Computed values

SrMg2Pt [#160] | PET-MAD-S 1.6 (machine-learned potential) | bulk modulus K 41 GPa